Computed values

Formula  Space group  Theory  Result
Cu2GeTe3  Imm2  r²SCAN+rVV10  rms displacement at 298 K (Te, a) 0.108 Å; rms displacement at 298 K (Te, b) 0.102 Å; rms displacement at 298 K (Te, c) 0.104 Å
InAlSe3  Cmc21  r²SCAN+rVV10  rms displacement at 298 K (In, a) 0.105 Å; rms displacement at 298 K (In, b) 0.137 Å; rms displacement at 298 K (In, c) 0.111 Å; rms displacement at 298 K (Al, a) 0.101 Å; rms displacement at 298 K (Al, b) 0.130 Å; rms displacement at 298 K (Al, c) 0.102 Å
K2La(NO3)5·2H2O  Fdd2  r2SCAN meta-GGA  rms displacement at 298 K (O, a) 0.179 Å; rms displacement at 298 K (O, b) 0.167 Å; rms displacement at 298 K (O, c) 0.178 Å
berthierite (FeSb2S4)  No. 62  r2SCAN meta-GGA  rms displacement at 298 K (S, a) 0.111 Å; rms displacement at 298 K (S, b) 0.097 Å; rms displacement at 298 K (S, c) 0.118 Å
ordered AgBSe0.5S1.5  No. 5  r2SCAN meta-GGA  rms displacement at 298 K (Se, a) 0.129 Å; rms displacement at 298 K (Se, b) 0.087 Å; rms displacement at 298 K (Se, c) 0.090 Å; rms displacement at 298 K (S, a) 0.091 Å; rms displacement at 298 K (S, b) 0.085 Å; rms displacement at 298 K (S, c) 0.087 Å
BaMnAsO6  No. 149  r²SCAN+U  rms displacement at 298 K (O, c) 0.095 Å; rms displacement at 298 K (O, perpendicular to c) 0.093 Å
AgAlSnTe4  I-4  r²SCAN+rVV10  rms displacement at 298 K (Te, c) 0.125 Å; rms displacement at 298 K (Te, perpendicular to c) 0.128 Å
InPSeS3  No. 1  r²SCAN+rVV10  rms displacement at 298 K (Se, a) 0.105 Å; rms displacement at 298 K (Se, b) 0.130 Å; rms displacement at 298 K (Se, c) 0.149 Å; rms displacement at 298 K (S, a) 0.121 Å; rms displacement at 298 K (S, b) 0.118 Å; rms displacement at 298 K (S, c) 0.120 Å
Hg2CdTe2S  No. 36  r²SCAN+rVV10  rms displacement at 298 K (Te, a) 0.147 Å; rms displacement at 298 K (Te, b) 0.153 Å; rms displacement at 298 K (Te, c) 0.152 Å; rms displacement at 298 K (S, a) 0.142 Å; rms displacement at 298 K (S, b) 0.132 Å; rms displacement at 298 K (S, c) 0.127 Å
Mg3In2S6  No. 146  r²SCAN+rVV10  rms displacement at 298 K (Mg, c) 0.130 Å; rms displacement at 298 K (Mg, perpendicular to c) 0.118 Å; rms displacement at 298 K (In, c) 0.117 Å; rms displacement at 298 K (In, perpendicular to c) 0.118 Å; rms displacement at 298 K (S, c) 0.123 Å; rms displacement at 298 K (S, perpendicular to c) 0.116 Å
Ca2MoO5  No. 5  r2SCAN meta-GGA  rms displacement at 298 K (O, a) 0.094 Å; rms displacement at 298 K (O, b) 0.118 Å; rms displacement at 298 K (O, c) 0.097 Å
YAgCr2O8  No. 119  r2SCAN meta-GGA  rms displacement at 298 K (Ag, c) 0.097 Å; rms displacement at 298 K (Ag, perpendicular to c) 0.113 Å; rms displacement at 298 K (Y, c) 0.072 Å; rms displacement at 298 K (Y, perpendicular to c) 0.085 Å; rms displacement at 298 K (Cr, c) 0.074 Å; rms displacement at 298 K (Cr, perpendicular to c) 0.090 Å
BiMnIn2S6  No. 11  r²SCAN+rVV10  rms displacement at 298 K (Bi, a) 0.111 Å; rms displacement at 298 K (Bi, b) 0.107 Å; rms displacement at 298 K (Bi, c) 0.135 Å; rms displacement at 298 K (Mn, a) 0.189 Å; rms displacement at 298 K (Mn, b) 0.105 Å; rms displacement at 298 K (Mn, c) 0.113 Å
YAu2(SO4)4  No. 12  r2SCAN meta-GGA  rms displacement at 298 K (Y, a) 0.085 Å; rms displacement at 298 K (Y, b) 0.082 Å; rms displacement at 298 K (Y, c) 0.090 Å; rms displacement at 298 K (Au, a) 0.096 Å; rms displacement at 298 K (Au, b) 0.082 Å; rms displacement at 298 K (Au, c) 0.098 Å
Al3AsSe3  No. 8  r²SCAN+rVV10  rms displacement at 298 K (Se, a) 0.102 Å; rms displacement at 298 K (Se, b) 0.113 Å; rms displacement at 298 K (Se, c) 0.101 Å
AgMgGaTe3  No. 8  r²SCAN+rVV10  rms displacement at 298 K (Ga, a) 0.127 Å; rms displacement at 298 K (Ga, b) 0.128 Å; rms displacement at 298 K (Ga, c) 0.127 Å; rms displacement at 298 K (Te, a) 0.129 Å; rms displacement at 298 K (Te, b) 0.136 Å; rms displacement at 298 K (Te, c) 0.127 Å
AgZnTe2  I-42d  r²SCAN+rVV10  rms displacement at 298 K (Ag, c) 0.180 Å; rms displacement at 298 K (Ag, perpendicular to c) 0.162 Å; rms displacement at 298 K (Zn, c) 0.180 Å; rms displacement at 298 K (Zn, perpendicular to c) 0.162 Å; rms displacement at 298 K (Te, c) 0.158 Å; rms displacement at 298 K (Te, perpendicular to c) 0.150 Å
ScTi2O5  No. 9  r²SCAN+U  rms displacement at 298 K (Sc, a) 0.073 Å; rms displacement at 298 K (Sc, b) 0.059 Å; rms displacement at 298 K (Sc, c) 0.068 Å; rms displacement at 298 K (Ti, a) 0.058 Å; rms displacement at 298 K (Ti, b) 0.065 Å; rms displacement at 298 K (Ti, c) 0.065 Å
Sr3V2O3S4  No. 173  r2SCAN meta-GGA  rms displacement at 298 K (Sr, c) 0.121 Å; rms displacement at 298 K (Sr, perpendicular to c) 0.112 Å; rms displacement at 298 K (V, c) 0.085 Å; rms displacement at 298 K (V, perpendicular to c) 0.095 Å; rms displacement at 298 K (O, c) 0.127 Å; rms displacement at 298 K (O, perpendicular to c) 0.119 Å
CdAlSbSe  No. 160  r²SCAN+rVV10  rms displacement at 298 K (Cd, c) 0.128 Å; rms displacement at 298 K (Cd, perpendicular to c) 0.143 Å; rms displacement at 298 K (Al, c) 0.118 Å; rms displacement at 298 K (Al, perpendicular to c) 0.113 Å; rms displacement at 298 K (Sb, c) 0.115 Å; rms displacement at 298 K (Sb, perpendicular to c) 0.109 Å
ZnGaAlTeSe3  No. 1  r²SCAN+rVV10  rms displacement at 298 K (Al, a) 0.099 Å; rms displacement at 298 K (Al, b) 0.101 Å; rms displacement at 298 K (Al, c) 0.099 Å; rms displacement at 298 K (Te, a) 0.099 Å; rms displacement at 298 K (Te, b) 0.100 Å; rms displacement at 298 K (Te, c) 0.105 Å
CeBr3  P63/m  r²SCAN+U  rms displacement at 298 K (Ce, c) 0.093 Å; rms displacement at 298 K (Ce, perpendicular to c) 0.116 Å; rms displacement at 298 K (Br, c) 0.113 Å; rms displacement at 298 K (Br, perpendicular to c) 0.119 Å
CuZnW2O8  No. 1  r2SCAN meta-GGA  rms displacement at 298 K (Cu, a) 0.079 Å; rms displacement at 298 K (Cu, b) 0.072 Å; rms displacement at 298 K (Cu, c) 0.087 Å; rms displacement at 298 K (Zn, a) 0.080 Å; rms displacement at 298 K (Zn, b) 0.076 Å; rms displacement at 298 K (Zn, c) 0.100 Å
Cs3VO(CO3)(O2)2  No. 8  r2SCAN meta-GGA  rms displacement at 298 K (Cs, a) 0.174 Å; rms displacement at 298 K (Cs, b) 0.155 Å; rms displacement at 298 K (Cs, c) 0.151 Å; rms displacement at 298 K (V, a) 0.130 Å; rms displacement at 298 K (V, b) 0.135 Å; rms displacement at 298 K (V, c) 0.119 Å
V3WSe8  No. 8  r²SCAN+rVV10  rms displacement at 298 K (V, a) 0.096 Å; rms displacement at 298 K (V, b) 0.072 Å; rms displacement at 298 K (V, c) 0.072 Å; rms displacement at 298 K (W, a) 0.086 Å; rms displacement at 298 K (W, b) 0.071 Å; rms displacement at 298 K (W, c) 0.069 Å
Ag2HgGeS4  Pc  r2SCAN meta-GGA  rms displacement at 298 K (Ag, a) 0.181 Å; rms displacement at 298 K (Ag, b) 0.199 Å; rms displacement at 298 K (Ag, c) 0.198 Å; rms displacement at 298 K (Hg, a) 0.179 Å; rms displacement at 298 K (Hg, b) 0.189 Å; rms displacement at 298 K (Hg, c) 0.188 Å
Te2Se  No. 186  r²SCAN+rVV10  rms displacement at 298 K (Te, c) 0.168 Å; rms displacement at 298 K (Te, perpendicular to c) 0.113 Å; rms displacement at 298 K (Se, c) 0.149 Å; rms displacement at 298 K (Se, perpendicular to c) 0.120 Å
BaAu2GeS4  No. 23  r²SCAN+rVV10  rms displacement at 298 K (Ba, a) 0.157 Å; rms displacement at 298 K (Ba, b) 0.152 Å; rms displacement at 298 K (Ba, c) 0.122 Å; rms displacement at 298 K (Au, a) 0.121 Å; rms displacement at 298 K (Au, b) 0.155 Å; rms displacement at 298 K (Au, c) 0.127 Å
SrAg2SnSe2S2  No. 5  r²SCAN+rVV10  rms displacement at 298 K (Sn, a) 0.109 Å; rms displacement at 298 K (Sn, b) 0.103 Å; rms displacement at 298 K (Sn, c) 0.115 Å; rms displacement at 298 K (Se, a) 0.134 Å; rms displacement at 298 K (Se, b) 0.117 Å; rms displacement at 298 K (Se, c) 0.120 Å
Li2ZnGeS4  No. 7  r2SCAN meta-GGA  rms displacement at 298 K (Ge, a) 0.092 Å; rms displacement at 298 K (Ge, b) 0.092 Å; rms displacement at 298 K (Ge, c) 0.094 Å; rms displacement at 298 K (S, a) 0.105 Å; rms displacement at 298 K (S, b) 0.110 Å; rms displacement at 298 K (S, c) 0.106 Å
CaGe4O9  C2  r2SCAN meta-GGA  rms displacement at 298 K (Ca, a) 0.092 Å; rms displacement at 298 K (Ca, b) 0.082 Å; rms displacement at 298 K (Ca, c) 0.115 Å; rms displacement at 298 K (Ge, a) 0.068 Å; rms displacement at 298 K (Ge, b) 0.069 Å; rms displacement at 298 K (Ge, c) 0.060 Å
AgHg2BS4  No. 31  r2SCAN meta-GGA  rms displacement at 298 K (B, a) 0.102 Å; rms displacement at 298 K (B, b) 0.097 Å; rms displacement at 298 K (B, c) 0.097 Å; rms displacement at 298 K (S, a) 0.119 Å; rms displacement at 298 K (S, b) 0.128 Å; rms displacement at 298 K (S, c) 0.110 Å